First-principles data

La–Si–O–N glass (25.2 at.% La, 16.8 at.% Si, 30.7 at.% O and 27.2 at.% N)
functional: r2SCAN with HSE06's shift
remark: a learned potential made the glass
calculated Eg (Tauc): 3.60 eV
index of refraction at 633 nm: 2.167

Sn18.6Hf8.1In6Zn2.5O64.9 glass
functional: r2SCAN with HSE06's shift
remark: a learned potential made the glass
index of refraction at 633 nm: 2.063

SbTeSeS glass (atomic ratio Sb:Te:Se:S = 48:27:15:10)
functional: r2SCAN with HSE06's shift
remark: a learned potential made the glass; this method failed a lab check: Tauc gap, between like materials
calculated Eg (Tauc): 0.703 eV

Hf24.4Ta7.7O67.9 glass
functional: r2SCAN with HSE06's shift
remark: a learned potential made the glass
calculated Eg (Tauc): 5.01 eV
index of refraction at 633 nm: 2.113

SiN:H glass (38 at.% Si, 47 at.% N and 15 at.% H, density 2.810 g/cm³)
functional: r2SCAN with HSE06's shift
remark: a learned potential made the glass; this method failed a lab check: refractive index
index of refraction at 633 nm: 2.084

Zn23.7Ga11.2Sn8.2O56.9 glass
functional: r2SCAN+rVV10
remark: a learned potential made the glass
density: 5.741 g/cm3
modulus of elasticity in tension: 105 GPa
average coordination number of the cations: 4.63
average bond distance: 1.985 angstrom
formation energy E_f: -1.74 eV/atom

Zn33.6In8.2Mg6.2O52 glass
functional: r2SCAN
remark: a learned potential made the glass
low-frequency dielectric constant: 11.7

Ga14.5Sn14.5In8.2O62.9 glass
functional: r2SCAN+rVV10
remark: a learned potential made the glass
density: 6.265 g/cm3
modulus of elasticity in tension: 129 GPa
average coordination number of the cations: 5.33
average bond distance: 2.028 angstrom
formation energy E_f: -1.85 eV/atom

GeSiSe glass (atomic ratio Ge:Si:Se = 5:28:67)
functional: r2SCAN with HSE06's shift
remark: a learned potential made the glass
index of refraction at 1550 nm: 2.169

Al20.3Si13.4Ca4.6O61.8 glass
functional: r2SCAN with HSE06's shift
remark: a learned potential made the glass
calculated Eg (Tauc): 6.25 eV
index of refraction at 633 nm: 1.600

Zr31.7Hf1.7O66.7 glass
functional: r2SCAN with HSE06's shift
remark: a learned potential made the glass
calculated Eg (Tauc): 5.06 eV
index of refraction at 633 nm: 2.199

NiCoFeZr glass (atomic ratio Ni:Co:Fe:Zr = 35:27:27:11)
functional: r2SCAN
remark: a learned potential made the glass
density: 8.266 g/cm3
mean coordination: 12.4
average bond distance: 2.596 angstrom
formation energy E_f: -0.0373 eV/atom

B22.6Si14.5O62.9 glass
functional: r2SCAN with HSE06's shift
remark: a learned potential made the glass
calculated Eg (Tauc): 8.10 eV
index of refraction at 633 nm: 1.454

GeTeSe glass (atomic ratio Ge:Te:Se = 22:23:55)
functional: r2SCAN with HSE06's shift
remark: a learned potential made the glass; this method failed a lab check: Tauc gap, between like materials
calculated Eg (Tauc): 1.24 eV

amorphous Sb23Ge15S62
functional: r2SCAN
remark: a learned potential made the glass
low-frequency dielectric constant: 14.7

Si–Y–O–N glass (29.3 at.% Si, 12 at.% Y, 22.9 at.% O and 35.8 at.% N)
functional: r2SCAN+rVV10
remark: a learned potential made the glass
density: 3.708 g/cm3
modulus of elasticity in tension: 160 GPa
average coordination number of the cations: 4.69
average bond distance: 1.970 angstrom
formation energy E_f: -2.03 eV/atom